DFT results

[ωB97M-V//ωB97X-D3(BJ)] the gas-phase oxidative addition Rh(Me-amd)(CO)2 + SiH2Cl2 → RhH(Me-amd)(SiHCl2)(CO)2, Me-amd: N,N'-dimethylacetamidinate: Eckart tunneling coefficient of the highest-lying transition state at 100 °C = 1, Eckart tunneling coefficient of the highest-lying transition state at 200 °C = 1, Eckart tunneling coefficient of the highest-lying transition state at 300 °C = 1, Eckart tunneling coefficient of the highest-lying transition state at 400 °C = 1
[ωB97M-V//ωB97X-D3(BJ)] protolytic ligand substitution of RuCl4(g) with CH3CH(CH3)OH(g) that produces Ru(CH3CH(CH3)O)Cl3(g) and releases HCl(g): Eckart tunneling coefficient of the highest-lying transition state at 100 °C = 1, Eckart tunneling coefficient of the highest-lying transition state at 200 °C = 1, Eckart tunneling coefficient of the highest-lying transition state at 300 °C = 1, Eckart tunneling coefficient of the highest-lying transition state at 400 °C = 1
[ωB97M-V//ωB97X-D3(BJ)] protolytic ligand substitution of ZrCl4(g) with CH3CH(CH3)OH(g) that produces Zr(CH3CH(CH3)O)Cl3(g) and releases HCl(g): Eckart tunneling coefficient of the highest-lying transition state at 100 °C = 1, Eckart tunneling coefficient of the highest-lying transition state at 200 °C = 1, Eckart tunneling coefficient of the highest-lying transition state at 300 °C = 1, Eckart tunneling coefficient of the highest-lying transition state at 400 °C = 1
[ωB97M-V//ωB97X-D3(BJ)] the gas-phase protolysis ScCl3 + CH3C(O)OH → Sc(CH3C(O)O)Cl2 + HCl: Eckart tunneling coefficient of the highest-lying transition state at 100 °C = 1, Eckart tunneling coefficient of the highest-lying transition state at 200 °C = 1, Eckart tunneling coefficient of the highest-lying transition state at 300 °C = 1, Eckart tunneling coefficient of the highest-lying transition state at 400 °C = 1
[ωB97M-V//ωB97X-D3(BJ)] the gas-phase ligand exchange Ir(cod)Cp + Al(CH3)3 → Ir(CH3)(cod) + Al(CH3)2Cp, cod: 1,5-cyclooctadiene: Eckart tunneling coefficient of the highest-lying transition state at 100 °C = 1, Eckart tunneling coefficient of the highest-lying transition state at 200 °C = 1, Eckart tunneling coefficient of the highest-lying transition state at 300 °C = 1, Eckart tunneling coefficient of the highest-lying transition state at 400 °C = 1
[ωB97M-V//ωB97X-D3(BJ)] ligand-exchange pathway from B(CH3)3 + GeH4 to BH(CH3)2 + GeH3CH3 in the gas phase: Eckart tunneling coefficient of the highest-lying transition state at 100 °C = 1.1, Eckart tunneling coefficient of the highest-lying transition state at 200 °C = 1, Eckart tunneling coefficient of the highest-lying transition state at 300 °C = 1, Eckart tunneling coefficient of the highest-lying transition state at 400 °C = 1
[ωB97M-V//ωB97X-D3(BJ)] the gas-phase silylation MoH2Cp2 + SiHCl3 → MoH(SiCl3)Cp2 + H2: Eckart tunneling coefficient of the highest-lying transition state at 100 °C = 1.1, Eckart tunneling coefficient of the highest-lying transition state at 200 °C = 1.1, Eckart tunneling coefficient of the highest-lying transition state at 300 °C = 1.1, Eckart tunneling coefficient of the highest-lying transition state at 400 °C = 1
[ωB97M-V//ωB97X-D3(BJ)] the gas-phase oxidative addition Pt(acac)2 + CH4 → PtH(acac)2(CH3), acac: acetylacetonate: Eckart tunneling coefficient of the highest-lying transition state at 100 °C = 1.4, Eckart tunneling coefficient of the highest-lying transition state at 200 °C = 1.2, Eckart tunneling coefficient of the highest-lying transition state at 300 °C = 1.2, Eckart tunneling coefficient of the highest-lying transition state at 400 °C = 1.1
[ωB97M-V//ωB97X-D3(BJ)] the gas-phase oxidative addition WCp2 + HF → WHCp2F: Eckart tunneling correction factor at 100 °C for the highest transition state on the triplet path = 1.6, Eckart tunneling correction factor at 200 °C for the highest transition state on the triplet path = 1.3, Eckart tunneling correction factor at 300 °C for the highest transition state on the triplet path = 1.2, Eckart tunneling correction factor at 400 °C for the highest transition state on the triplet path = 1.2
[ωB97M-V//ωB97X-D3(BJ)] gas-phase reaction Sn(CH3)3(NH2) + NH3 → Sn(CH3)2(NH2)2 + CH4: Eckart tunneling coefficient of the highest-lying transition state at 100 °C = 3.1, Eckart tunneling coefficient of the highest-lying transition state at 200 °C = 1.9, Eckart tunneling coefficient of the highest-lying transition state at 300 °C = 1.5, Eckart tunneling coefficient of the highest-lying transition state at 400 °C = 1.4
[ωB97M-V//ωB97X-D3(BJ)] the gas-phase protolysis Sn(CH3)Cl3 + HCl → SnCl4 + CH4: Eckart tunneling coefficient of the highest-lying transition state at 100 °C = 3.7, Eckart tunneling coefficient of the highest-lying transition state at 200 °C = 2.1, Eckart tunneling coefficient of the highest-lying transition state at 300 °C = 1.6, Eckart tunneling coefficient of the highest-lying transition state at 400 °C = 1.4
[ωB97M-V//ωB97X-D3(BJ)] gas-phase abstraction Ti(CH3CH(CH3)O)4 + CH3 → Ti(CH3CH(CH2)O)(CH3CH(CH3)O)3 + CH4: Eckart tunneling coefficient of the highest-lying transition state at 100 °C = 14, Eckart tunneling coefficient of the highest-lying transition state at 200 °C = 4.6, Eckart tunneling coefficient of the highest-lying transition state at 300 °C = 2.7, Eckart tunneling coefficient of the highest-lying transition state at 400 °C = 2.1